Calculated properties

| crystal | space group | case | method | result |
|---|---|---|---|---|
| tetragonal GaMg6LiO8 | P4/mmm | +2% [110] uniaxial strain | GGA-PBE | mean transverse strain ε_trans -0.346 % |
| PbAl2CGe | P3m1 | - | GGA-PBEsol | density of electronic states g(E) within roughly 0.2 eV on either side of the Fermi level 0.237 states/eV per atom |